DFT results

Within PBEsol on HSE06 geometries, the complex formed by a missing Al atom and a Ga-for-Al substitution in AlN (charge 0, spin 3/2, about Cs symmetry, nucleus: Al with 4 N at 1.86 to 1.89 Å, 1.86 Å from the atom with the most spin, mean of 2 alike, the lower in isotropic coupling's size of 2 such) (remark: the isotropic part lacks core polarization) is found to have an isotropic ²⁷Al hyperfine coupling a of -6.75 MHz and an axial ²⁷Al hyperfine coupling b (A∥ = a + 2b) of 0.37 MHz. The complex formed by an Y-for-Al substitution and a Cl-for-O substitution in corundum (Al$_2$O$_3$) (charge +2, spin 1/2, about C1 symmetry, nucleus: Al with 6 O at 1.84 to 1.96 Å, 1.93 Å from the atom with the most spin) was studied in r2SCAN on HSE06 geometries (remark: the isotropic part lacks core polarization), where its isotropic ²⁷Al hyperfine coupling a equals -15.1 MHz and its axial ²⁷Al hyperfine coupling b (A∥ = a + 2b) equals 1.31 MHz.